| Crystal | Case | Method | Remark | Result |
|---|---|---|---|---|
| hydroxylated monoclinic ZrO2(-111), with 4.5 bridging OH per nm² | reaction MoCl5 → MoCl4* + Cl* at a full inhibitor layer of butanal (bound by butanal + H* → C4H9O*; 3.0 per nm²), less one molecule per cell,, 1.33 nm² cell | rev-vdW-DF2//r²SCAN+rVV10 | not checked against measurements; an unconfirmed saddle; the true top may be higher | TS energy relative to separated reactants -2.25 eV; transition-state energy difference between the inhibited and uninhibited surfaces (inhibited − uninhibited, each at its best site) 0.23 eV |
| a-SiO2 (4.1 OH/nm²) | reaction O-H* + Cu(hfac)2 → O-Cu(hfac)* + Hhfac (Cu(hfac)2 = bis(hexafluoroacetylacetonato)copper) at a full inhibitor layer of (dimethylamino)trimethylsilane (bound by SiMe3(NMe2) + H* → SiC3H9* + C2H7N; 2.8 per nm²), 1.45 nm² supercell | optB88-vdW//r²SCAN+rVV10 | not checked against measurements; one patch of a glass that a learned potential made; the slab has a lower form | TS energy relative to separated reactants 1.04 eV; transition-state energy difference between the inhibited and uninhibited surfaces (inhibited − uninhibited, each at its best site) 1.62 eV; reaction energy from the separated reactants to the adsorbed products 0.85 eV; reaction energy including product desorption, relative to the separated reactants 0.60 eV |
| unpassivated (111)-oriented CoSi2 with a terminal Si-Co-Si trilayer | reaction Ru(tmm)(CO)3 → Ru(tmm)(CO)2* + CO* (Ru(tmm)(CO)3 = tricarbonyl(trimethylenemethane)ruthenium) at a full inhibitor layer of (dimethylamino)trimethylsilane (bound by SiMe3(NMe2) → SiC5H14N* + H*; 2.7 per nm²), 1.10 nm² supercell | rev-vdW-DF2//r²SCAN+rVV10 | not checked against measurements; a higher saddle may lie on the way; a spectator ligand has slipped on or left its metal; from a constrained structure, not a true saddle; the top may be a constrained point on the way into the layer | TS energy relative to separated reactants 1.90 eV; E_a from the adsorbed state 2.33 eV; transition-state energy difference between the inhibited and uninhibited surfaces (inhibited − uninhibited, each at its best site) 3.38 eV |
| bare (111) face of copper | reaction [C8H17S]* + RuO4 → [C8H17S]ORuO3* at a full inhibitor layer of 1-octanethiol (bound by OctSH → C8H17S* + ½ H2; 6.1 per nm²), 1.48 nm² supercell | r²SCAN+rVV10 | not checked against measurements; from a constrained structure, not a true saddle; the top may be a constrained point on the way into the layer | TS energy relative to separated reactants 1.36 eV |